Computed values

Calculations on interstitial B at the metastable form of the coincidence interface of IrAl(110) with O-terminated α-quartz SiO2(0001) (one solute per 1.27 nm² of interface, lattice-matched at 10:6 surface cells with a 0° twist, mismatch strain of 1.4% and -0.6% taken up by SiO$_{2}$) with PBEsol (remark: not checked against measurements; an idealized interface, with no sites tried inside the SiO2; the partner has distorted; the clean interface may be only metastable) yield a segregation energy from an interstitial site in bulk IrAl (negative if bound) (most stable site) of -5.44 eV.
With RPBE, we obtain for nitrogen interstitial at the coincident-site interface joining IrAl(110) to the Ta-terminated WC-type TaN(0001) face (one solute per 1.14 nm² of interface, lattice-matched at 9:16 surface cells with a 5.9° twist, mismatch strain of -0.4% and -4.2% taken up by TaN) (remark: not checked against measurements; an idealized interface, with no sites tried inside the TaN) a segregation energy from an interstitial site in bulk IrAl (negative if bound) (most stable site) of -3.45 eV.
With PBEsol, we obtain for hydrogen atom occupying an interstitial hole at the Σ3 (112)[1-10] symmetric tilt CSL boundary in CsCl-structure IrAl (0.88 nm² per solute atom) (remark: not checked against measurements) a segregation energy from an interstitial site in bulk IrAl (negative if bound) (most stable site) of -0.97 eV.